{"compound": "PSc₅Se₄", "space_group": "I4/m, #87", "system": "-1.6% uniaxial strain parallel to [100]", "method": "GGA-PBEsol", "cell volume per atom [Å^3/atom]": 19.3}
{"compound": "SrMnSeO6", "space_group": "P312", "method": "MACE-MPA-0+D3(BJ) (machine-learned potential)", "Hill-averaged shear modulus G_H [GPa]": 48.79, "VRH Young's modulus [GPa]": 126.4, "elastic tensor component C11 [GPa]": 213.7, "elastic tensor component C12 [GPa]": 89.24, "elastic tensor component C13 [GPa]": 59.74, "elastic tensor component C33 [GPa]": 125.5}